polar orthorhombic (Pca21) ZrO2 with Sn on 6.25% of the cation sites (stress-free, one quasi-random Zr30Sn2O64 cell) was studied in DFT-LDA (remark: not checked against measurements), where its lattice constant a equals 5.217 Å, its unit-cell edge b equals 5.014 Å and its unit-cell edge c equals 5.033 Å.
Within rev-vdW-DF2, the reaction Ni(cyclo[CCHCHCHCH])(Cp)* → Ni(Cp)* + cyclo[CCHCHCHCH]* on Al/Ni-terminated NiAl(110) (remark: this method missed its lab check; the saddle has no imaginary mode on a rigid slab) is found to have a forward barrier E_a,fwd, referenced to the adsorbed reactant of 0.46 eV.
Within rev-vdW-DF2, the reaction Ti(N(CH3)2)2(C2H4)Cl* → Ti(N(CH3)2)2Cl* + C2H4* on Al-terminated Al3Ti(110) (remark: DFT didn't follow the whole path) is found to have a Ti–C distance in the transition state, breaking bond of 2.15 Å, an imaginary frequency of the transition state (magnitude, rigid slab) of 137 cm^-1, a net Bader charge of the adsorbate at the transition state of -1.92 e and a zero-point energy contribution to the forward activation barrier of -0.05 eV.
Al-doped t-HfO2 (P42/nmc, 12.5% cation substitution, 3.12% of O sites vacant for charge compensation, dopants filling successive cation planes normal to the polar-phase c axis) (σ = 0, Hf28Al4O62 supercell) was studied in DFT-LDA (remark: the same calculation in r2SCAN+rVV10 missed its lab check; the tetragonal cell is distorted, and is tetragonal only on average), where its energy relative to the polar orthorhombic Pca2_1 phase equals 6.1 meV per formula unit.
the gas-phase dissociative ionization e⁻ + AlMe3(C2H4) → AlMe2(C2H4)⁺ + CH3 + 2 e⁻ was studied in PBE0-D3(BJ)//ωB97X-D3(BJ) (remark: not checked against measurements), where its thermodynamic energy threshold E_thr at 0 K equals 8.84 eV.
Within a collision-limit estimate on r²SCAN-D4//PBE0-D3(BJ), the gas-phase reaction Si(CF3)4 → Si(CF3)3 + CF3 (remark: not checked against measurements) is found to have a log10 of the upper-bound first-order rate constant (s⁻¹) in the high-pressure limit at 200 °C of -14.3, a log10 of the upper-bound first-order rate constant (s⁻¹) in the high-pressure limit at 300 °C of -8.2 and a log10 of the upper-bound first-order rate constant (s⁻¹) in the high-pressure limit at 400 °C of -3.9.
Within binary-encounter-Bethe (BEB) theory on Hartree-Fock orbitals with an ωB97M-V threshold, gaseous WO2Me2 (name: dimethyldioxotungsten) (remark: not checked against measurements; Hartree-Fock's electronic state may differ from DFT's) is found to have a Maxwellian electron-impact ionization rate coefficient at T_e = 2 eV of 1.1e-16 m³/s, a Maxwellian electron-impact ionization rate coefficient at T_e = 3 eV of 1.3e-15 m³/s, a Maxwellian electron-impact ionization rate coefficient at T_e = 5 eV of 1.1e-14 m³/s and a Maxwellian electron-impact ionization rate coefficient at T_e = 10 eV of 6.9e-14 m³/s.
Within optB88-vdW//rev-vdW-DF2, Ru(OH)F4 on Ru(0001) (remark: the same calculation in rev-vdW-DF2 missed its lab check) is found to have a formation energy referenced to solid Ru and gas-phase HF, H2O and H2 of -0.77 eV.
NH2⁻ formation via Re atom loss upon electron attachment to gas-phase Re(NH2) was studied in r²SCAN-D4//ωB97X-D3(BJ) (remark: not checked against measurements), where its thermodynamic energy threshold E_thr at 0 K equals 2.32 eV.
Within r²SCAN + defect scattering theory, a substitutional Cr dopant in copper (No. 225) (remark: the functionals differ widely) is found to have a residual resistivity per atomic percent in the dilute limit of 3.09 μΩ cm per at.%.
Within ωB97M-V/SMD//B3LYP-D4, aqueous Ge-Si scission with NH2O⁻ as the etching species (Ge(SiH3)(OH)2-SiH3 cluster for SiGe) (3 additional explicit water molecules, 1 M etchant, associative mechanism) (remark: this method missed its lab check) is found to have an electronic energy of the product complex relative to the isolated reactants of -77.7 kJ mol⁻¹.
the gas-phase dissociative electron attachment e⁻ + BMe(NH2) → B(NH2) + CH3⁻ was studied in PBE0-D3(BJ)//ωB97X-D3(BJ) (remark: not checked against measurements), where its thermodynamic energy threshold E_thr at 0 K equals 3.27 eV.
Within HSE06 on r²SCAN geometries, a Ga atom (neighbours O at 1.82, 1.84 and 1.87 Å; H at 1.62 Å; nearest metal Ga at 3.06 Å; 1.62 Å from the defect) at an O vacancy holding two H (charge +2; as one H on metal and a hydroxyl; the missing O was bonded to 3 In and 1 Ga; nearest metals Ga at 1.9 Å, In at 2.3 Å, In at 2.4 Å, In at 2.6 Å and In at 3.5 Å) in amorphous InGaZnO4 of low density (5.53 g/cm³) (remark: such values missed their lab check; a learned potential made the glass; includes a lasting rearrangement of the glass) is found to have a ⁷¹Ga quadrupole coupling constant (C_Q) of 7.9 MHz and a quadrupolar asymmetry parameter η_Q of 0.45.
Within ωB97M-V//ωB97X-D3(BJ), loss of I⁺ from gas-phase CFCl2I⁺ leaving neutral CFCl2 (remark: not checked against measurements) is found to have an E_diss at 0 K of 2.26 eV.
Within optB88-vdW//r²SCAN+rVV10, the reaction C2H3O2* → C2H3O* + O* at a full inhibitor layer of acetic acid (bound by AcOH → C2H3O2* + ½ H2; 5.6 per nm²) on pristine TiN(100) (supercell area of 1.78 nm²) (remark: r2SCAN+rVV10 missed its lab check on layers' densities and losses) is found to have an activation barrier of 2.22 eV.
Within r²SCAN, sulfur at the Σ9 (221)[1-10] symmetric tilt grain boundary in fcc rhodium (1 solute atom per 0.87 nm²) (remark: not checked against measurements; the host has moments that may be an artifact) is found to have an E_seg^FS (substitutional site in bulk Rh → as-cleaved surface site, negative = bound) of -3.39 eV.